DFT results

Compound; System; Functional; Remark; Quadrupole coupling C_Q of ¹¹⁵In [MHz]
low-density a-InGaZnO₄ (ρ = 4.75 g/cm³); In atom (bonded to 5 O at 2.04 to 2.34 Å), defect-free, melt-quenched sample 6; LAK on r2SCAN geometries; "such values missed their lab check, which had only other elements; a learned potential made the glass; the sign means little, as η is near 1"; -202